antipolar Pbca-ZrO2 with 6.25% of the host cations replaced by erbium and 1.56% of the oxygen sites left vacant to compensate (lattice-matched to the polar phase's (111) plane under -2% biaxial strain, own minimum-energy orientation, cation disorder from a single Zr30Er2O63 SQS) was studied in DFT (r2SCAN) (remark: not checked against measurements), where its energy relative to the polar orthorhombic Pca2_1 film equals -7.3 meV per formula unit.